DFT results

compound & symmetry & system & functional & remark & result \\
\hline
Sr2Ni3 & P-3m1 & (11-20) surface, 8.1 Å film & DFT (PBEsol) & - & work function 2.93 eV \\
YAu$_2$Ga$_2$ & P4/nmm & - & hybrid DFT (HSE06) & doubtful: it includes the strain energy of another functional's geometry & formation energy -0.66 eV per atom \\
IrRhCo$_2$ & I$\bar{4}$m2 & - & DFT (r2SCAN) & - & formation energy 0.05 eV per atom \\
ordered HgS$_{0.5}$Se$_{0.25}$Te$_{0.25}$ & Pmm2 & I$_\text{Se}$ center, 1/4 substitution & AM05 & doubtful: it includes the strain energy of another functional's geometry & substitution energy 0.17 eV \\
BeCd$_3$Se$_4$ & P$\bar{4}$3m & Tl$_\text{Cd}$ center, 1/12 substitution & PBEsol+D3(BJ) & doubtful: the moment doesn't fit the electron count, so bands are partly filled on this k-mesh & net spin moment of the cell 0.819 μB; largest spin moment on one atom 0.143 μB \\
(001)-oriented RhSbS surface & P2$_1$3 & d$_{slab}$ = 12.0 Å & DFT (LDA) & - & calculated band gap 0.24 eV \\
RhAl$_5$ & I4/mcm & Ag$_\text{Rh}$ center, dopant: Ag, 12.5% & MS-B86bl & - & density of states within about 0.4 eV of the Fermi level 0.307 states/eV per atom \\
(11$\bar{2}$0)-oriented ordered Ga$_{0.2}$Al$_{0.8}$As$_{0.2}$Sb$_{0.8}$ surface & R3m & d$_{slab}$ = 4.3 Å & DFT (PBEsol) & - & ionization energy 5.19 eV \\
W4MoC5 & P-6m2 & - & HSEsol & - & density of states within about 0.4 eV of the Fermi level 0.117 states/eV per atom \\
(11$\bar{2}$0)-oriented ordered AlP$_{0.5}$As$_{0.5}$ surface & R$\bar{3}$m & d$_{slab}$ = 3.6 Å & DFT (r2SCAN) & - & surface energy 0.50 J/m² \\
ordered ZnSn$_{0.5}$Si$_{0.5}$P$_2$ & I$\bar{4}$ & Ge$_\text{Si}$ center, 1/5 substitution & r2SCAN-L & doubtful: it includes the strain energy of another functional's geometry & substitution energy 0.42 eV \\
SnSiO$_3$ & R$\bar{3}$ & neutral Li$_\text{i}$ center, supercell size: 30 atoms & vdW-DF-C09 & - & calculated widest gap near the Fermi level 1.939 eV; calculated gap between filled and empty levels 0.000 eV \\